Computed values

PdNi (R-3m), (11-20) surface plane, 9.3 Å film by SevenNet-0 (machine-learned potential) => surface energy per unit area 1.6 J m-2
TiMo (Cmmm), (0 1 0) surface plane, 9.3 Å film by DFT-PBE => surface energy per unit area 2.2 J m-2
BaGa2As2 (P21/c), (010) surface, 19.7 Å film by BLYP+D3 (remark: doubtful: it includes the strain energy of another functional's geometry) => surface energy per unit area 1.0 J m-2
CO₂ (carbon dioxide) (P3₁21), (0001) surface plane, 6.1 Å film by DFT-PBEsol => surface energy per unit area -0.8 J m-2
YAgIn (I4mm), (1 1 0) surface plane, 9.9 Å film by PET-OMat-S (machine-learned potential) => surface energy per unit area 0.7 J m-2
C54-titanium disilicide, (0 0 1) surface plane, 8.4 Å film by DFT (LDA) => surface energy per unit area 2.2 J m-2
Ba2N (R-3m), (11-20) surface, 3.9 Å film by AM05 (remark: doubtful: it includes the strain energy of another functional's geometry) => surface energy per unit area 0.4 J m-2
Si₃C (Pmn2₁), (1 0 0) surface plane, 5.0 Å film by DFT-r2SCAN (remark: doubtful: it includes the strain energy of another functional's geometry) => surface energy per unit area 1.5 J m-2